Simulation summary

formula, space group, functional, remark, U_PZC from r2SCAN [V], r²SCAN electrical double-layer capacitance [μF/cm²]
InSn4Sb, R-3m, DFT-r2SCAN, on (0001), 0.18, 13.5